- clean (100) surface of silicon with p(2×2) ordering of buckled dimers, surface Si atom (bonded to 3 Si, and to S of the adsorbate; 0.5 Å below the adsorbate-free surface's top heavy atom) beside intact adsorbed EtSH, coverage 0.85 per nm²: HSE06 ΔSCF on r2SCAN+rVV10 geometries (remark: its lab check passed, but had no case like this; at best metastable, as a reacted form is lower) Si 2p3/2 core-electron binding energy (CEBE) from the adsorbate-free substrate's vacuum level on a scale anchored to one measured line 104.95 eV, Si 2p3/2 BE shift from the substrate signal 0.66 eV
- amorphous InGaZnO4 with 6.9 OH groups/nm², Si atom (in Cl5Si2; bonded to 3 Cl and Si) of the adsorbed product of the step O-H* + Si2Cl6 → O-Si(SiCl3)Cl2* + HCl (SiCl3 = trichlorosilyl), coverage 0.86 per nm²: PBEsol ΔSCF on r2SCAN+rVV10 geometries (remark: its lab check passed, but had no case like this; one small patch, and a learned potential made the glass; the surface is metastable, as it has a lower form; the product may have lower forms) Si 2p3/2 core-electron binding energy (CEBE) from the adsorbate-free substrate's vacuum level on a scale anchored to one measured line 107.70 eV
- clean (001)-oriented C54 TiSi2 surface, Si atom (in C8H21N2Si; bonded to H and 2 N, and to Si of the surface) of reacted SiH2(NHtBu)2 (split into C8H21N2Si (on Si and Ti) and H (on Si)), coverage 0.64 per nm²: RPBE ΔSCF on r2SCAN+rVV10 geometries (remark: its lab check passed, but had no case like this; the thin slab distorts; the surface is metastable, as it has a lower form; other products may be lower) binding energy E_b of the silicon 2p3/2 level with respect to the Fermi energy after calibration to one experimental line 101.14 eV, Si 2p3/2 BE shift from the substrate signal 2.06 eV
- CoSi2(111) (bare, Si-Co-Si termination), surface Si atom (bonded to 3 Co and Si, and to O of the adsorbate; level with the adsorbate-free surface's top heavy atom) beside reacted H2O2 (split into OH (on Si) and OH (on Co and Si)), coverage 0.91 per nm²: r2SCAN ΔSCF on r2SCAN+rVV10 geometries (remark: its lab check passed, but had no case like this; other products may be lower) binding energy E_b of the silicon 2p3/2 level with respect to the Fermi energy after calibration to one experimental line 99.60 eV, Si 2p3/2 BE shift from the substrate signal 0.21 eV, initial-state contribution to the Si 2p3/2 core-level shift relative to the substrate peak 0.19 eV, final-state (screening) contribution to the Si 2p3/2 binding energy shift from the substrate line 0.02 eV
- bare β-Si3N4(0001), surface Si atom (bonded to 3 N, and to N of the adsorbate; 0.3 Å below the adsorbate-free surface's top heavy atom) beside reacted SiMe3(NMe2) (split into C4H11NSi (on N and Si), H (on N) and CH3 (on Si)), coverage 0.67 per nm²: PBEsol ΔSCF on r2SCAN+rVV10 geometries (remark: its lab check passed, but had no case like this; the surface is metastable, as it has a lower form; other products may be lower) Si 2p3/2 core-electron binding energy (CEBE) from the adsorbate-free substrate's vacuum level on a scale anchored to one measured line 107.82 eV, Si 2p3/2 BE shift from the substrate signal 1.10 eV
- 0.25 ML O(hcp)/Ru(0001)-(2×2), Si atom (bonded to 3 C and Cl) of intact adsorbed SiMe3Cl, coverage 0.99 per nm²: r2SCAN ΔSCF on r2SCAN+rVV10 geometries (remark: its lab check passed, but had no case like this; at best metastable, as a reacted form is lower) binding energy E_b of the silicon 2p3/2 level with respect to the Fermi energy after calibration to one experimental line 101.22 eV
- dehydrated amorphous SiO2 with strained, exposed Si sites and 1.4 free OH/nm², Si atom (in SiH3; bonded to 3 H, and to O of the surface) of reacted SiH4 (split into SiH3 (on O) and H (on Si)), coverage 0.69 per nm²: PBEsol ΔSCF on r2SCAN+rVV10 geometries (remark: its lab check passed, but had no case like this; one small patch, and a learned potential made the glass; the surface is metastable, as it has a lower form; other products may be lower) Si 2p3/2 core-electron binding energy (CEBE) from the adsorbate-free substrate's vacuum level on a scale anchored to one measured line 107.61 eV, Si 2p3/2 BE shift from the substrate signal -0.96 eV
- gaseous trisilylamine (SiH3(NSi2H6)), Si atom (bonded to 3 H and N; one of 3 alike), isolated molecule: HSE06 ΔSCF on r2SCAN+rVV10 geometries Si 2p3/2 core ionization energy (vacuum-level reference, calibrated using one measured peak) 107.15 eV, silicon 2p3/2 core-electron binding energy shift (ΔCEBE) from Si bonded to 4 H in gaseous SiH4 0.05 eV